DFT results

## monoclinic HfO2, Y_Hf–N_O
HSE06 results
remark: the host may rearrange around N_O–Y_Hf(+5); N_O–Y_Hf(+5) may not be converged; N_O(+5) may not be converged
E_bind ((N_O-Y_Hf)••••• formed from N_O••••• + Y_Hf×, energy cost of separating the pair): 1.35 eV